Experiment gives bulk AlAs (zincblende, F-43m) a smallest direct gap of 3.14 eV (300 K, transmission). Within DFT (r2SCAN), a (1 1 0)-oriented surface of AlAs (slab thickness = 8.1 Å) is found to have a calculated direct band gap of 2.055 eV.

The (001) surface of ThBiSe [P4/nmm] (8.7 Å film) was studied in DFT (PBEsol), where its density of electronic states g(E) within roughly 0.2 eV on either side of the Fermi level equals 0.536 states/eV per atom.

As measured, bulk ZnS (6H, P63mc) has a band gap of 3.84 eV. Within HSE06@PBE, a (10-10)-oriented surface of 6H-ZnS (slab thickness = 7.6 Å) is found to have a calculated direct band gap of 2.121 eV.

Within DFT (PBEsol), Y2CSe [R-3m] is found to have an E_f of -1.24 eV atom⁻¹.

A (110)-oriented film of Li (~11 Å thick, outermost Li replaced by Sc) was studied in DFT (PBEsol), where its E_vac − EF equals 3.13 eV.

Within WC, Sb substituting for Ge (site 1 of 2) in Ge5SiN8 [I-4] (1 in 10) (remark: doubtful: it includes the strain energy of another functional's geometry) is found to have an energy of substitution of 3.11 eV.

Within PBE+D3(BJ), neutral Na_{i} in Na2SeO4 [Fddd] (simulation box of 28 atoms) is found to have a net spin magnetisation per cell of 1 μB and a largest on-site spin moment of 0.328 μB.

A (110)-oriented film of NbC (≈13-Å-thick layer) was studied in DFT (PBEsol), where its E_vac − EF equals 3.92 eV.